## Ge in Fd-3m, no. 227, sheared along [1-10] on (111), cell otherwise free to relax
RPBE results
remark: not checked against measurements
engineering shear strain at peak shear stress: 24.5 %